| formula | theory | remark | result |
|---|---|---|---|
| Pb(111) on a baddeleyite-structured ZrO2(−111) substrate | r2SCAN+rVV10 with HSE06 band edges | - | electron barrier 1.20 eV |
| Ag3Sn(021) (Pmmn)/SnS2(0001) (P-3m1) | r2SCAN+rVV10 with HSE06 band edges | this method failed a lab check: a barrier's change between two metals on one substrate | electron barrier 0.24 eV; hole barrier 2.04 eV |